DFT results

Calculations on TlSO₃F (Pnma) (start: r²SCAN) with G0W0@r2SCAN yield a minimum over k of Ec(k) − Ev(k) in r2SCAN-based G0W0 of 7.98 eV and a ΔEg (direct minus fundamental, G0W0 from r²SCAN) of 0.00 eV.
Calculations on the thallium vanadium oxide Tl₃V₅O₁₄ (P31m) with HSE06 yield a calculated minimum direct energy gap of 2.94 eV.